Relaxed structures from a DFT study of these cases:
- tetrakis(dimethylamido)hafnium adsorbed on a full inhibitor layer of butylsilane (bound by SiH3(nBu) → SiC4H11* + ½ H2; 4.7 per nm²) on bare W(110)
- the reaction Hf(NMe2)4 → C8H23HfN4* + H* (by C-H scission; Hf(NMe2)4 = tetrakis(dimethylamido)hafnium) at a full inhibitor layer of butylsilane (bound by SiH3(nBu) → SiC4H11* + ½ H2; 4.7 per nm²) on bare W(110)
- the reaction [C4H10Si]H* + Hf(NMe2)4 → [C4H10Si]Hf(NMe2)3* + HNMe2 (Hf(NMe2)4 = tetrakis(dimethylamido)hafnium) at a full inhibitor layer of butylsilane (bound by SiH3(nBu) → SiC4H11* + ½ H2; 4.7 per nm²) on bare W(110)
- the reaction Hf(NMe2)4 → Hf(NMe2)3* + NMe2* (Hf(NMe2)4 = tetrakis(dimethylamido)hafnium) at a full inhibitor layer of butylsilane (bound by SiH3(nBu) → SiC4H11* + ½ H2; 4.7 per nm²) on bare W(110)
- tetrakis(dimethylamido)hafnium adsorbed on a full inhibitor layer of butylsilane (bound by SiH3(nBu) → SiC4H11* + ½ H2; 4.7 per nm²), less one molecule per cell, on bare W(110)
- the reaction [C4H10Si]H* + Hf(NMe2)4 → [C4H10Si]Hf(NMe2)3* + HNMe2 (Hf(NMe2)4 = tetrakis(dimethylamido)hafnium) at a full inhibitor layer of butylsilane (bound by SiH3(nBu) → SiC4H11* + ½ H2; 4.7 per nm²), less one molecule per cell, on bare W(110)
- the reaction Hf(NMe2)4 → C8H23HfN4* + H* (by C-H scission; Hf(NMe2)4 = tetrakis(dimethylamido)hafnium) at a full inhibitor layer of butylsilane (bound by SiH3(nBu) → SiC4H11* + ½ H2; 4.7 per nm²), less one molecule per cell, on bare W(110)
- the reaction Hf(NMe2)4 → Hf(NMe2)3* + NMe2* (Hf(NMe2)4 = tetrakis(dimethylamido)hafnium) at a full inhibitor layer of butylsilane (bound by SiH3(nBu) → SiC4H11* + ½ H2; 4.7 per nm²), less one molecule per cell, on bare W(110)

They can include metastable forms and reference structures, such as a clean host or a free molecule. Learned potentials proposed many of the starting structures, and made any amorphous part.

A slab (C36H101HfN4Si7W84), relaxed in r2SCAN+rVV10 with the first 42 atoms held:
233
Lattice="12.9382 0 0 -5.9863 11.47 0 0 0 35" pbc="T T F"
W 3.862 0.273 6
W 11.586 0.819 6
W 6.373 1.365 6
W 1.159 1.912 6
W 8.883 2.458 6
W 3.669 3.004 6
W -1.545 3.55 6
W 6.179 4.096 6
W 0.965 4.643 6
W 8.69 5.189 6
W 3.476 5.735 6
W -1.738 6.281 6
W 5.986 6.827 6
W 0.772 7.374 6
W 8.497 7.92 6
W 3.283 8.466 6
W -1.931 9.012 6
W 5.793 9.558 6
W 0.579 10.104 6
W -4.635 10.651 6
W 3.09 11.197 6
W 0 0 8.235
W 7.724 0.546 8.235
W 2.51 1.092 8.235
W 10.235 1.639 8.235
W 5.021 2.185 8.235
W -0.193 2.731 8.235
W 7.531 3.277 8.235
W 2.317 3.823 8.235
W 10.042 4.37 8.235
W 4.828 4.916 8.235
W -0.386 5.462 8.235
W 7.338 6.008 8.235
W 2.124 6.554 8.235
W -3.09 7.101 8.235
W 4.635 7.647 8.235
W -0.579 8.193 8.235
W 7.145 8.739 8.235
W 1.931 9.285 8.235
W -3.283 9.832 8.235
W 4.441 10.378 8.235
W -0.772 10.924 8.235
W 5.99 6.822 10.447
W -4.628 10.662 10.441
W 3.858 0.277 10.483
W 11.579 0.82 10.471
W 6.362 1.349 10.452
W 1.159 1.921 10.451
W 8.874 2.46 10.476
W 3.668 3.009 10.457
W -1.549 3.551 10.454
W 6.197 4.082 10.467
W 0.973 4.642 10.49
W 8.693 5.205 10.46
W 3.484 5.726 10.481
W -1.743 6.281 10.456
W 0.763 7.364 10.451
W 8.483 7.934 10.481
W 3.283 8.464 10.479
W -1.932 9.018 10.48
W 5.799 9.553 10.486
W 0.584 10.098 10.467
W 3.102 11.194 10.475
W 2.501 1.134 12.64
W 7.521 3.274 12.621
W 4.846 4.904 12.646
W 7.153 8.733 12.627
W 7.709 0.574 12.673
W 10.23 1.634 12.723
W 5.043 2.229 12.69
W -0.181 2.725 12.687
W 10.036 4.345 12.67
W -0.395 5.462 12.677
W 7.339 6.02 12.701
W 2.109 6.594 12.688
W -3.089 7.107 12.71
W 4.679 7.669 12.702
W -0.569 8.197 12.7
W 1.918 9.279 12.651
W -3.311 9.864 12.732
W 4.44 10.359 12.743
W -0.778 10.918 12.704
W -5.965 11.452 12.664
W 2.352 3.843 12.79
H 7.751 0.733 14.483
Si 4.044 0.806 14.539
H 10.272 1.731 14.521
H 5.11 2.165 14.524
H 10.041 4.248 14.459
H -0.339 5.589 14.484
H 7.275 5.813 14.513
Si 3.796 6.116 14.528
H 2.224 6.809 14.517
H 4.589 7.667 14.523
H -0.511 8.385 14.524
H -3.447 9.793 14.526
H -0.727 11.068 14.533
H 6.95 11.306 14.452
Si 11.953 1.261 14.583
H 2.25 3.8 14.619
Si 0.548 4.128 14.612
Si 8.996 5.631 14.571
Si -2.231 8.519 14.589
H 4.403 10.375 14.578
Si 2.738 10.778 14.559
H 4.612 3.77 16.208
H 5.925 4.909 16.21
H 9.486 3.276 16.319
C 3.798 0.816 16.405
C 11.772 0.927 16.442
C 9.048 5.387 16.44
C 3.985 5.824 16.386
H 6.526 10.375 16.407
C 2.454 10.637 16.403
C 0.43 4.284 16.489
C -2.348 8.587 16.464
H 1.366 10.54 16.494
H 2.929 0.187 16.626
H 10.725 0.641 16.589
H 7.794 3.622 16.574
H 3.496 1.838 16.655
H -0.641 4.174 16.718
C 4.965 4.687 16.691
H 0.677 5.322 16.745
H -3.33 8.154 16.697
H 2.817 8.534 16.702
H 0.79 0.082 16.829
H 3.003 5.624 16.829
H -2.891 5.696 16.77
H 4.339 6.766 16.817
H -2.416 9.633 16.774
H 8.684 0.126 16.874
C 8.804 3.938 16.869
H 8.334 6.065 16.921
H -1.08 6.875 16.862
H 11.906 1.859 17.003
H 1.157 2.298 16.959
H 4.225 9.535 16.998
H -0.687 10.85 16.987
C 6.688 11.293 16.988
H 5.85 1.039 17.053
C 3.137 9.489 17.137
H 2.321 3.57 17.224
H -0.308 8.414 17.151
C 4.988 0.393 17.264
C 1.259 3.322 17.333
C -1.261 7.879 17.264
C 5.197 4.436 18.179
H 9.547 1.615 18.307
H 5.828 3.545 18.29
H 7.806 1.899 18.376
C 8.989 3.708 18.365
H 6.778 5.901 18.407
H 7.131 8.936 18.405
C 6.455 10.996 18.464
C 2.793 9.521 18.622
H 5.399 10.747 18.616
C 8.774 2.252 18.746
H 9.998 4.028 18.661
H 4.241 4.194 18.662
C -1.633 7.781 18.739
H 1.708 9.429 18.725
C 4.662 0.425 18.755
C 0.884 3.362 18.811
H -2.583 7.239 18.822
H -4.545 10.089 18.83
H -0.177 3.096 18.916
H 8.297 4.343 18.926
C 5.846 5.611 18.899
H 5.196 6.483 18.908
H -2.286 11.39 18.915
C 7.333 9.855 18.964
H 3.042 10.514 19.02
H 12.624 0.431 19.055
H 4.51 1.464 19.065
H 3.2 7.449 19.099
H -1.832 8.787 19.125
H 0.973 4.392 19.175
H -0.427 6.061 19.242
H 1.728 1.42 19.289
C 3.478 8.448 19.448
H 4.566 8.535 19.38
H -0.157 10.181 19.364
H 6.703 0.235 19.477
H 0.393 7.601 19.5
C -0.571 7.09 19.58
C -0.261 11.238 19.619
C 1.739 2.444 19.672
H 2.779 2.775 19.681
H 8.797 2.101 19.828
H 6.083 5.366 19.937
H 7.168 9.646 20.023
H 9.546 5.866 20.345
H 3.206 8.519 20.503
H 10.211 0.234 20.575
H -0.848 7.058 20.636
H 1.391 2.42 20.707
H -0.509 11.3 20.68
H 6.546 2.294 20.792
H 5.306 3.538 20.998
H -1.423 4.394 21.107
H 11.034 1.641 21.251
H 8.074 5.824 21.329
C 9.164 5.776 21.372
C 10.424 0.771 21.511
C 5.869 2.75 21.52
H 2.082 10.986 21.512
H 5.137 1.982 21.821
H -3.413 6.656 21.927
N 9.589 4.546 21.994
H 11.036 0.101 22.135
C -1.907 4.446 22.094
N 9.209 1.173 22.182
C 8.348 0.035 22.442
H -1.474 5.304 22.631
N 6.599 3.278 22.655
H -1.616 3.544 22.65
H 7.417 0.352 22.926
Hf 8.608 3.005 22.869
H 5.184 4.771 23.142
H 2.843 10.765 23.1
C 5.71 3.92 23.6
H 4.939 3.225 23.967
H 6.267 4.289 24.463
N 9.022 3.15 24.858
H 9.427 5.208 24.851
H 8.723 1.101 25.224
C 9.416 4.362 25.542
C 9.021 2.011 25.752
H 10.421 4.274 25.982
H 10.017 1.83 26.185
H 8.726 4.606 26.364
H 8.323 2.154 26.59

A slab (C36H101HfN4Si7W84), relaxed in r2SCAN+rVV10 with the first 42 atoms held:
233
Lattice="12.9382 0 0 -5.9863 11.47 0 0 0 35" pbc="T T F"
W 3.862 0.273 6
W 11.586 0.819 6
W 6.373 1.365 6
W 1.159 1.912 6
W 8.883 2.458 6
W 3.669 3.004 6
W -1.545 3.55 6
W 6.179 4.096 6
W 0.965 4.643 6
W 8.69 5.189 6
W 3.476 5.735 6
W -1.738 6.281 6
W 5.986 6.827 6
W 0.772 7.374 6
W 8.497 7.92 6
W 3.283 8.466 6
W -1.931 9.012 6
W 5.793 9.558 6
W 0.579 10.104 6
W -4.635 10.651 6
W 3.09 11.197 6
W 0 0 8.235
W 7.724 0.546 8.235
W 2.51 1.092 8.235
W 10.235 1.639 8.235
W 5.021 2.185 8.235
W -0.193 2.731 8.235
W 7.531 3.277 8.235
W 2.317 3.823 8.235
W 10.042 4.37 8.235
W 4.828 4.916 8.235
W -0.386 5.462 8.235
W 7.338 6.008 8.235
W 2.124 6.554 8.235
W -3.09 7.101 8.235
W 4.635 7.647 8.235
W -0.579 8.193 8.235
W 7.145 8.739 8.235
W 1.931 9.285 8.235
W -3.283 9.832 8.235
W 4.441 10.378 8.235
W -0.772 10.924 8.235
W 1.155 1.918 10.45
W -1.544 3.547 10.449
W 5.988 6.824 10.439
W 0.765 7.364 10.444
W -4.631 10.658 10.442
W 3.858 0.273 10.481
W 11.582 0.816 10.479
W 6.364 1.365 10.468
W 8.882 2.459 10.472
W 3.674 3.009 10.46
W 6.194 4.088 10.464
W 0.971 4.644 10.483
W 8.684 5.186 10.461
W 3.483 5.727 10.479
W -1.747 6.284 10.46
W 8.49 7.93 10.485
W 3.279 8.465 10.477
W -1.933 9.022 10.473
W 5.798 9.557 10.487
W 0.581 10.1 10.464
W 3.103 11.192 10.48
W 2.484 1.123 12.606
W 10.062 4.364 12.642
W 4.836 4.908 12.647
W 7.155 8.74 12.637
W 7.704 0.562 12.677
W 10.226 1.627 12.707
W 5.021 2.23 12.721
W -0.182 2.727 12.691
W 7.508 3.25 12.716
W -0.393 5.461 12.689
W 7.347 6.055 12.677
W 2.101 6.583 12.685
W -3.097 7.085 12.696
W 4.68 7.676 12.674
W -0.567 8.182 12.676
W 1.912 9.275 12.663
W -3.31 9.842 12.735
W -0.773 10.911 12.692
W -5.971 11.447 12.689
W 2.357 3.839 12.775
W 4.421 10.365 12.764
H 10.171 4.305 14.425
Si 4.012 0.736 14.506
H 7.721 0.722 14.47
H 10.248 1.719 14.508
Si 8.531 4.838 14.529
H -0.36 5.561 14.508
H 7.27 5.997 14.484
Si 3.805 6.151 14.511
H 2.218 6.857 14.489
H 4.533 7.71 14.466
H -0.436 8.371 14.471
H -3.386 9.749 14.538
H 6.915 11.318 14.5
Si 11.933 1.285 14.584
H 5.004 2.102 14.604
H 7.577 3.402 14.581
H 2.293 3.705 14.579
Si 0.606 4.155 14.611
Si -2.171 8.491 14.57
H 4.344 10.421 14.623
Si 2.669 10.756 14.589
H -0.764 11.034 14.559
H 7.757 7.603 15.906
H 5.407 8.328 15.972
C 3.272 0.579 16.224
H 2.447 1.295 16.214
H 6.066 5.767 16.23
H -3.201 11.07 16.201
C 8.834 5.05 16.377
H 9.472 5.941 16.448
C 3.958 6.076 16.398
C -2.036 8.67 16.442
C 11.787 1.157 16.477
C 0.715 4.414 16.496
H 1.261 10.809 16.526
C 2.358 10.853 16.453
H 10.418 3.598 16.554
H 1.047 5.457 16.598
H -1.68 9.693 16.608
H 10.716 1.138 16.707
H 2.585 3.375 16.696
H 3.672 5.064 16.694
H 6.099 10.518 16.736
H 8.633 0.389 16.791
H -0.09 7.801 16.78
C 5.824 7.821 16.845
C 7.333 8.009 16.828
H -0.783 2.1 16.893
H -0.303 4.389 16.904
H 7.903 5.313 16.881
C 5.393 6.355 16.861
H 3.243 6.761 16.867
H -3.046 8.626 16.864
H 2.771 8.797 16.92
H 7.604 9.064 16.866
H -5.381 11.453 16.951
H 8.858 2.996 17.056
C 9.506 3.883 17.087
H -1.407 6.681 17.052
C -1.105 7.726 17.192
C 6.483 11.448 17.165
C 1.662 3.499 17.271
C 3 9.789 17.326
H 4.086 9.888 17.27
H 1.23 2.496 17.352
H 5.017 0.159 17.453
C 4.083 0.734 17.505
H 4.376 1.781 17.632
H 6.459 2.863 17.558
H 7.821 7.511 17.671
H 5.389 8.313 17.719
H 5.517 5.981 17.884
H 6.861 4.392 18.343
C 6.288 3.471 18.45
H 5.228 3.74 18.496
C 9.845 4.221 18.537
H -2.364 5.042 18.543
H 7.153 1.049 18.57
H 2.265 5.062 18.621
H -2.98 10.69 18.558
C 3.269 0.273 18.71
H 2.32 0.823 18.721
C 2.013 3.997 18.677
C -1.079 8.069 18.68
C 6.26 11.459 18.677
H -0.803 9.125 18.787
H 1.476 9.735 18.843
C 2.566 9.845 18.787
H 11.167 0.013 18.875
H 11.26 2.614 18.853
H 2.919 3.484 19.027
H 8.952 4.614 19.037
H -0.298 0.93 19.08
H 0.874 7.212 19.054
H -2.098 7.984 19.082
H 6.485 9.338 19.101
H 3.117 7.788 19.21
H 2.797 10.839 19.19
C 10.378 3.038 19.328
H -0.059 4.127 19.285
H -4.968 10.257 19.273
H 9.629 2.242 19.385
C 6.892 10.295 19.431
C 7.112 1.531 19.541
H -0.467 6.16 19.491
C -0.13 7.198 19.486
H 8.281 6.673 19.617
C 3.242 8.783 19.646
N 6.689 2.775 19.668
C 0.893 3.776 19.683
H 4.316 8.971 19.724
H 0.777 2.712 19.91
H 6.579 6.29 19.88
C 3.972 0.437 20.047
H -1.094 11.317 20.085
H 4.252 1.48 20.212
H 10.659 3.323 20.347
H 7.398 0.971 20.423
C 7.52 6.527 20.395
H -0.052 7.529 20.526
H 6.712 10.382 20.507
H 1.069 4.304 20.623
H 2.832 8.756 20.659
H 3.278 5.759 20.816
H 3.332 0.121 20.876
H 7.378 7.488 20.908
H -2.959 5.812 21.153
N 7.903 5.472 21.318
H 4.76 6.615 21.269
H 3.048 3.34 21.469
Hf 6.641 3.91 21.498
C 4.067 5.831 21.577
N 4.756 4.57 21.744
H 9.006 2.635 21.793
C 9.192 5.739 21.918
C 3.862 3.511 22.184
H 4.4 2.558 22.284
H 3.591 6.153 22.514
H 9.184 6.688 22.471
H 8.65 1.109 22.602
H 9.467 4.947 22.617
C 8.6 2.201 22.718
N 7.24 2.657 22.951
H 3.415 3.738 23.163
H 9.277 2.487 23.535
H 6.59 0.979 24.056
C 6.655 2.073 24.135
H 5.65 2.463 24.3
H 7.253 2.301 25.028

A slab (C36H101HfN4Si7W84, net moment 0.7 μB), relaxed in r2SCAN+rVV10 with the first 42 atoms held:
233
Lattice="12.9382 0 0 -5.9863 11.47 0 0 0 35" pbc="T T F"
W 3.862 0.273 6
W 11.586 0.819 6
W 6.373 1.365 6
W 1.159 1.912 6
W 8.883 2.458 6
W 3.669 3.004 6
W -1.545 3.55 6
W 6.179 4.096 6
W 0.965 4.643 6
W 8.69 5.189 6
W 3.476 5.735 6
W -1.738 6.281 6
W 5.986 6.827 6
W 0.772 7.374 6
W 8.497 7.92 6
W 3.283 8.466 6
W -1.931 9.012 6
W 5.793 9.558 6
W 0.579 10.104 6
W -4.635 10.651 6
W 3.09 11.197 6
W 0 0 8.235
W 7.724 0.546 8.235
W 2.51 1.092 8.235
W 10.235 1.639 8.235
W 5.021 2.185 8.235
W -0.193 2.731 8.235
W 7.531 3.277 8.235
W 2.317 3.823 8.235
W 10.042 4.37 8.235
W 4.828 4.916 8.235
W -0.386 5.462 8.235
W 7.338 6.008 8.235
W 2.124 6.554 8.235
W -3.09 7.101 8.235
W 4.635 7.647 8.235
W -0.579 8.193 8.235
W 7.145 8.739 8.235
W 1.931 9.285 8.235
W -3.283 9.832 8.235
W 4.441 10.378 8.235
W -0.772 10.924 8.235
W -1.544 3.547 10.45
W 5.988 6.825 10.439
W 0.764 7.365 10.444
W -4.631 10.657 10.443
W 3.857 0.274 10.481
W 11.582 0.816 10.479
W 6.365 1.365 10.466
W 1.156 1.917 10.451
W 8.883 2.458 10.471
W 3.673 3.01 10.459
W 6.194 4.088 10.464
W 0.97 4.644 10.484
W 8.684 5.185 10.462
W 3.483 5.727 10.478
W -1.747 6.283 10.461
W 8.49 7.93 10.485
W 3.279 8.464 10.477
W -1.933 9.021 10.474
W 5.799 9.556 10.489
W 0.581 10.1 10.464
W 3.104 11.191 10.479
W 2.483 1.124 12.606
W 10.061 4.364 12.645
W 4.836 4.909 12.645
W 7.155 8.739 12.64
W 7.705 0.561 12.675
W 10.227 1.626 12.708
W 5.021 2.23 12.719
W -0.182 2.727 12.691
W 7.508 3.249 12.714
W -0.392 5.461 12.692
W 7.348 6.054 12.677
W 2.1 6.585 12.682
W -3.096 7.087 12.697
W 4.68 7.674 12.677
W -0.568 8.183 12.677
W 1.913 9.276 12.662
W -3.308 9.841 12.735
W -0.771 10.912 12.69
W -5.972 11.446 12.69
W 2.356 3.842 12.778
W 4.421 10.364 12.763
H 10.174 4.319 14.427
Si 4.019 0.738 14.506
H 7.721 0.724 14.468
H 10.25 1.723 14.507
Si 8.524 4.827 14.535
H -0.349 5.56 14.512
H 7.269 5.994 14.483
Si 3.796 6.147 14.511
H 2.211 6.864 14.484
H 4.533 7.704 14.47
H -0.438 8.38 14.472
H -3.371 9.756 14.54
H 6.908 11.315 14.499
Si 11.934 1.286 14.588
H 5.006 2.108 14.599
H 7.567 3.395 14.576
H 2.289 3.716 14.582
Si 0.598 4.143 14.62
Si -2.173 8.489 14.576
H 4.346 10.421 14.622
Si 2.673 10.761 14.591
H -0.761 11.032 14.556
H 7.72 7.601 15.904
H 5.366 8.316 16.015
C 3.281 0.582 16.221
H 2.453 1.294 16.211
H 6.051 5.753 16.224
H -3.189 11.071 16.203
C 8.813 5.031 16.384
C 3.942 6.054 16.394
C -2.046 8.653 16.449
C 11.785 1.154 16.478
H 10.425 3.605 16.548
C 0.705 4.395 16.506
H 9.424 5.94 16.467
H 1.252 10.765 16.515
C 2.347 10.845 16.451
H 1.032 5.439 16.61
H -1.709 9.68 16.626
H 10.714 1.125 16.706
H 2.574 3.354 16.692
H 3.654 5.04 16.679
H 6.112 10.517 16.742
H 8.58 0.391 16.791
H -0.088 7.811 16.784
C 7.306 7.99 16.838
H -0.794 2.1 16.896
H -0.312 4.365 16.916
H 7.872 5.259 16.886
C 5.375 6.327 16.865
H 3.225 6.735 16.869
C 5.798 7.795 16.873
H -3.058 8.589 16.865
H 2.823 8.804 16.933
H 7.576 9.044 16.894
H -5.372 11.461 16.949
H -1.39 6.669 17.043
H 8.878 2.982 17.073
C 9.513 3.878 17.091
C -1.103 7.717 17.193
C 6.492 11.451 17.166
C 1.659 3.482 17.278
C 3.014 9.806 17.336
H 4.098 9.94 17.297
H 5.029 0.167 17.448
H 1.225 2.48 17.366
C 4.097 0.746 17.497
H 4.397 1.793 17.614
H 6.579 2.88 17.746
H 7.804 7.477 17.666
H 5.371 8.27 17.761
H 5.499 5.932 17.88
C 9.862 4.233 18.534
H 6.832 4.442 18.52
H -2.345 5.053 18.526
C 6.342 3.474 18.634
H 2.268 5.052 18.62
H -2.97 10.713 18.562
C 3.28 0.297 18.705
H 2.332 0.848 18.711
H 5.26 3.648 18.652
C 2.031 3.983 18.678
C -1.085 8.047 18.684
C 6.274 11.468 18.679
H 7.118 1.026 18.79
H -0.825 9.106 18.802
H 1.466 9.718 18.826
C 2.553 9.863 18.789
H 11.182 0.024 18.881
H 11.275 2.623 18.861
H 2.952 3.482 19.003
H 8.974 4.631 19.035
H -0.281 0.938 19.077
H 0.887 7.242 19.078
H -2.103 7.944 19.083
H 6.496 9.347 19.108
H 2.742 10.868 19.182
C 10.398 3.059 19.337
H 3.16 7.829 19.255
H -4.954 10.263 19.27
H 9.644 2.271 19.418
H -0.025 4.09 19.351
C 6.906 10.304 19.433
H -0.429 6.136 19.453
C -0.126 7.183 19.485
H 8.394 6.732 19.609
C 7.161 1.534 19.747
C 0.942 3.745 19.714
C 3.246 8.835 19.676
H 4.311 9.058 19.773
H 0.845 2.679 19.938
N 6.789 2.816 19.857
H 6.697 6.366 19.935
C 3.983 0.473 20.04
H -1.089 11.346 20.088
H 4.272 1.515 20.192
H 10.691 3.362 20.347
C 7.655 6.61 20.413
H -0.083 7.486 20.535
H 6.733 10.395 20.508
H 7.462 0.989 20.632
H 1.147 4.269 20.651
H 2.816 8.813 20.681
H 3.34 0.174 20.873
H 3.46 5.841 20.905
H 7.534 7.587 20.902
H -2.804 5.894 21.119
N 8.058 5.581 21.354
H 4.914 6.706 21.432
H 3.243 3.413 21.466
Hf 6.814 4.009 21.615
C 4.22 5.907 21.697
N 4.92 4.654 21.865
C 9.366 5.858 21.907
H 9.195 2.705 21.956
C 4.022 3.568 22.224
H 4.568 2.62 22.318
H -3.553 6.828 22.424
H 9.654 5.09 22.628
H 3.703 6.204 22.621
H 8.813 1.225 22.834
C 8.782 2.322 22.9
N 7.432 2.813 23.111
H 3.524 3.754 23.187
H 9.465 2.631 23.704
H 6.771 1.199 24.303
C 6.834 2.297 24.32
H 5.826 2.694 24.448
H 7.419 2.577 25.206

A slab (C32H90HfN4Si6W84), relaxed in r2SCAN+rVV10 with the first 42 atoms held:
217
Lattice="12.9382 0 0 -5.9863 11.47 0 0 0 32.5" pbc="T T F"
W 3.862 0.273 6
W 11.586 0.819 6
W 6.373 1.365 6
W 1.159 1.912 6
W 8.883 2.458 6
W 3.669 3.004 6
W -1.545 3.55 6
W 6.179 4.096 6
W 0.965 4.643 6
W 8.69 5.189 6
W 3.476 5.735 6
W -1.738 6.281 6
W 5.986 6.827 6
W 0.772 7.374 6
W 8.497 7.92 6
W 3.283 8.466 6
W -1.931 9.012 6
W 5.793 9.558 6
W 0.579 10.104 6
W -4.635 10.651 6
W 3.09 11.197 6
W 0 0 8.235
W 7.724 0.546 8.235
W 2.51 1.092 8.235
W 10.235 1.639 8.235
W 5.021 2.185 8.235
W -0.193 2.731 8.235
W 7.531 3.277 8.235
W 2.317 3.823 8.235
W 10.042 4.37 8.235
W 4.828 4.916 8.235
W -0.386 5.462 8.235
W 7.338 6.008 8.235
W 2.124 6.554 8.235
W -3.09 7.101 8.235
W 4.635 7.647 8.235
W -0.579 8.193 8.235
W 7.145 8.739 8.235
W 1.931 9.285 8.235
W -3.283 9.832 8.235
W 4.441 10.378 8.235
W -0.772 10.924 8.235
W 0.763 7.356 10.442
W 3.859 0.276 10.49
W 11.591 0.827 10.454
W 6.378 1.339 10.473
W 1.158 1.917 10.459
W 8.874 2.476 10.456
W 3.673 3.004 10.46
W -1.549 3.55 10.454
W 6.194 4.086 10.469
W 0.97 4.633 10.492
W 8.693 5.212 10.463
W 3.486 5.727 10.482
W -1.744 6.28 10.453
W 5.987 6.826 10.451
W 8.481 7.941 10.487
W 3.272 8.463 10.474
W -1.932 9.021 10.482
W 5.79 9.559 10.497
W 0.587 10.083 10.463
W -4.626 10.663 10.452
W 3.1 11.202 10.477
W 7.715 0.555 12.63
W 7.509 3.261 12.607
W 7.163 8.73 12.641
W 1.95 9.32 12.609
W 2.502 1.123 12.658
W 10.2 1.634 12.676
W 5.041 2.234 12.711
W -0.207 2.694 12.713
W 10.03 4.358 12.669
W 4.842 4.911 12.661
W -0.399 5.446 12.681
W 7.342 6.02 12.7
W 2.104 6.591 12.665
W -3.074 7.114 12.721
W 4.666 7.694 12.71
W -0.554 8.175 12.669
W 4.425 10.365 12.666
W -0.736 10.916 12.72
W -5.974 11.446 12.684
W 2.341 3.841 12.779
W -3.295 9.863 12.764
H 10 1.469 14.437
H 5.1 2.203 14.536
H 9.911 4.192 14.471
H -0.283 5.566 14.5
H 7.293 5.722 14.509
Si 3.769 6.149 14.525
H 2.159 6.747 14.489
H 4.571 7.722 14.533
H -0.401 8.368 14.451
H -0.532 11.141 14.498
H 6.824 11.208 14.475
Si 4.073 0.783 14.551
Si 11.77 1.156 14.562
H 2.241 3.85 14.608
Si 0.538 4.082 14.613
Si 9.012 5.667 14.581
Si -2.136 8.526 14.592
H -3.4 9.747 14.576
H 4.303 10.314 15.058
H 1.879 10.44 15.594
H 2.467 8.779 15.724
C 3.971 10.295 16.117
C 2.546 9.779 16.16
H 9.28 0.841 16.344
H 5.816 5.087 16.311
C 4.019 0.737 16.436
C 11.437 0.916 16.415
C 3.843 5.937 16.392
C 0.427 4.108 16.488
C 9.097 5.561 16.456
H -0.627 6.832 16.514
C -1.983 8.52 16.47
H 9.303 3.409 16.58
H 3.294 5.017 16.622
H 0.159 8.381 16.63
H 4.658 9.587 16.595
H 3.205 0.071 16.748
C 10.104 0.217 16.713
H 0.963 2.014 16.674
H -0.647 4.105 16.722
H -2.806 5.82 16.717
H 5.794 6.796 16.685
H -0.303 10.85 16.731
H 6.119 1.065 16.835
H 3.72 1.742 16.751
H 0.808 5.072 16.841
H -2.015 9.549 16.837
H 12.275 0.366 16.855
H 11.434 1.907 16.882
H 7.689 3.988 16.935
C 5.284 5.849 16.894
H 8.461 6.347 16.881
H 3.307 6.762 16.88
H -2.882 8.038 16.863
C -0.719 7.822 16.976
C 5.335 0.347 17.112
H 2.221 3.123 17.141
C 8.752 4.213 17.086
C 1.14 2.961 17.199
H 7.546 8.467 17.193
H 2.168 9.733 17.185
H -4.751 10.079 17.525
H 6.458 9.752 17.741
H 9.969 0.15 17.801
C 7.455 9.33 17.871
H 5.298 3.372 18.057
C 5.411 5.511 18.377
C -0.658 7.686 18.495
C 5.229 0.27 18.633
H 3.778 4.083 18.605
C 9.077 4.191 18.577
H 0.93 6.206 18.618
H -0.362 2.723 18.717
C 0.729 2.816 18.661
C 4.864 4.13 18.718
H 10.161 4.313 18.703
H 6.468 5.564 18.658
H 1.497 7.872 18.65
H 1.11 0.687 18.841
H 9.053 2.041 18.788
H -1.443 7 18.834
H -0.889 8.656 18.949
H -1.596 11.083 18.899
H 7.366 0.372 18.994
H 4.972 1.258 19.03
H 4.904 6.27 18.983
C 0.7 7.206 18.992
H -3.776 7.49 18.952
H 3.414 9.808 19.011
H 0.735 10.205 18.978
H 8.618 5.062 19.057
H 7.523 2.817 19.194
H 0.981 3.738 19.198
H -3.167 9.138 19.191
C 1.377 1.621 19.345
H 2.468 1.701 19.332
C 8.61 2.919 19.264
N 7.664 8.97 19.252
C 0.522 11.232 19.285
C -3.954 8.431 19.493
H 4.114 8.29 19.591
H 5.093 3.848 19.748
C 3.749 9.274 19.911
H 0.741 7.168 20.083
H 10.001 0.465 20.23
H 8.88 2.9 20.321
H 1.06 1.535 20.385
H 0.456 11.245 20.375
H 2.859 9.103 20.537
H -3.798 8.227 20.563
N 4.778 10.005 20.622
Hf 6.536 9.046 20.934
H 6.571 5.182 21.065
H 7.948 6.287 21.111
C 4.312 11.297 21.074
H -3.776 10.839 21.171
H 11.086 0.343 21.625
C 7.009 6.033 21.61
H 4.335 6.023 21.744
N 6.115 7.169 21.651
H 3.433 11.205 21.73
C -4.103 10.803 22.212
C 4.862 6.824 22.288
H 4.195 7.689 22.331
N 7.58 10.099 22.33
H 1.801 0.371 22.57
H 7.258 5.674 22.621
H -3.306 10.323 22.804
H 5.012 6.467 23.319
C 7.123 10.033 23.705
H 6.181 9.479 23.775
H 6.947 11.036 24.12
H 7.85 9.527 24.359
